Simulation summary

When CHC* → CH* + C* on Rh(211) is calculated with optB88-vdW//rev-vdW-DF2 (remark: not checked against measurements), the ΔE_r (each adsorbed species calculated separately) is 0.11 eV.
We ran rev-vdW-DF2 on the elementary step SiH2* + * → SiH* + H* on C54-TiSi2(111) with Si termination (remark: not checked against measurements) and found that its ΔE_r (each adsorbed species calculated separately) is -0.11 eV.
We ran RPBE//rev-vdW-DF2 on the dissociation of adsorbed BHCl into adsorbed BCl and H on Mo(321) (remark: not checked against measurements) and found that its ΔE_r (each adsorbed species calculated separately) is -0.72 eV.
We ran rev-vdW-DF2//r2SCAN+rVV10 on the reaction PH3(g) → PH2* + H* (dissociative adsorption) at the two atoms of one dimer (bare As and bare As) on clean GaAs(001)-c(4×4)β (the dimer is the middle one of its block, 1.28 nm² cell) (remark: not checked against measurements; other bonds change too) and found that its reaction energy from separated reactants to product is 1.05 eV.
We ran rev-vdW-DF2 on the reaction SiBr2Cl2* → SiBrCl2* + Br* on Si-terminated tetragonal WSi2(112) (remark: not checked against measurements) and found that its ΔE_r (each adsorbed species calculated separately) is -1.62 eV.
When the reaction Ir(cod)(Cp)* + O* → Ir(cyclo[CCHCHCHCH])(cod)* + OH* on Ir(211) (cod: 1,5-cyclooctadiene) is calculated with RPBE//rev-vdW-DF2 (remark: this method puts whole depositions too far uphill), the ΔE_r (each adsorbed species calculated separately) is -2.34 eV.
We ran optB88-vdW//rev-vdW-DF2 on CuH* → Cu* + H* on Cu(111) (remark: this method puts whole depositions too far uphill) and found that its ΔE_r (each adsorbed species calculated separately) is -0.26 eV.
When the reaction Si-CH3 + HCl → Si-Cl + CH4 of one molecule with one Si-CH3 bond in a-SiC:H with 42 at.% H (modeled as Si40C44H60) (at one 1.89 Å bond picked as typical, with the attacked Si bonded to 4 C, and the leaving C to 3 H and 1 Si at angles of 111°, 111° and 112° to the bond) is calculated with PBE0-D3(BJ) on r2SCAN+rVV10 geometries (remark: the same calculation in r2SCAN+rVV10 missed its lab check on reaction energies; the glass is a bond-switching model), the energy change on reaction (starting from the free gas and the empty glass, by-product lost to the gas phase, negative if energetically favoured) is -1.25 eV.